Simulation summary

We ran PET-OMat-S (machine-learned potential) on a platinum-for-iridium substitution in CaIrO₄ (P2₁/c, no. 14) (1 in 4) and found that its substitution energy is 1.35 eV.
When the (112̄0) surface plane of Sc₂N (P6₃mc, no. 186) (8.0 Å film) is calculated with r²SCAN+D3(BJ), the calculated band gap is 0.00 eV.
We ran MACE-MPA-0 (machine-learned potential) on the (010) surface plane of Mn₃Fe₂Co (Cmm2, no. 35) (5.9 Å film) and found that its surface energy is 2.37 J/m2.
When a selenium-for-silicon substitution (11-fold site) in Fe₃Al₂Si₃ (P1̄, no. 2) (1 in 12) is calculated with PBEsol+SOC, the net spin moment of the cell is 1.999 μB, the largest spin moment on one atom is 0.430 μB and the largest orbital moment on one atom, in size is 0.007 μB.
When the (100) surface of PrTiGe (P4/nmm) (4.0 Å film) is calculated with DFT (PBEsol), the calculated band gap is 0.00 eV.
When a neutral palladium-site vacancy (next to 2 Co, 6 Ni and 5 Pd) in Co₃Pd₂Ni₅ (Cm, no. 8) (30-atom cell) is calculated with r2SCAN meta-GGA, the mean outward shift of the defect site's first shell of neighbours is -0.039 Å and the largest shift of a host atom is 0.098 Å.
We ran HSE06 hybrid DFT on the (010) surface plane of MgGa₅ (C2/m, no. 12) (8.0 Å film) and found that its calculated band gap is 0.00 eV.
We ran DFT (PBEsol) on Sc₅SbSe₅ (C2/m, no. 12) and found that its lowest optical phonon at the zone centre (negative if imaginary) is 70.91 cm⁻¹.
When Au2Cu3InSn6 (P-3m1) is calculated with DFT (PBEsol) (remark: without LO-TO splitting), the top optical phonon is 208 cm-1.
We ran r2SCAN meta-GGA on a neutral platinum-site vacancy (next to 3 Al, 4 Pt, 3 Sc and 1 Y) in YScPt₄Al₂ (P6̄m2, no. 187) (32-atom cell, from the pure elements) and found that its defect formation energy is 2.46 eV.
We ran r2SCAN meta-GGA on the (101̄0) surface plane of MgAu₂AgAl₂ (P3̄m1, no. 164) (3.9 Å film) and found that its calculated band gap is 0.00 eV.
When the (010) surface plane of ordered InP₀.₅As₀.₅ (Cm, no. 8) (10.6 Å film) is calculated with HSE12, the calculated band gap is 1.76 eV.
When TaHg3 (Pm-3m) is calculated with rSCAN, the density of states within about 0.4 eV of the Fermi level is 0.405 states/eV per atom.
When neutral antisite palladium on the titanium sublattice in Ti₂MoPd (Fm3̄m, no. 225) (32-atom cell) is calculated with HSE06 hybrid DFT, the density of states within about 0.4 eV of the Fermi level is 0.474 states/eV per atom.
We ran r²SCAN+D3(BJ)-ATM on the (110) surface plane of thortveitite-type scandium pyrogermanate (10.3 Å film) and found that its ionization energy is 7.65 eV.
When BeZnTe2 (Pmc21) is calculated with PET-MAD-S 1.6 (machine-learned potential), the lowest optical phonon at the zone centre (negative if imaginary) is 50.89 cm⁻¹.